Simulation summary

PBEsol+D3(BJ) predicts that SrCaMgS₃ (C2/c, #15) (on the lattice of SrCaMgSe3) has a theoretical smallest direct gap of 2.687 eV.

DFT-PBEsol gives HfZr₂O (Cmmm, #65) (on the lattice of HfTi2O) a bulk resistivity at room temperature of 12.4 uOhm cm.

DFT-r2SCAN gives CsY₂TlS₄ (P6̄m2, #187) (on the lattice of CsY2TlSe4) (remark: without LO-TO splitting) a highest Γ-point phonon frequency of 281 1/cm.

Stillinger-Weber (force field) gives Cd2Zn5S4Se3 (R3m) a bulk modulus B_0 of 74 GPa.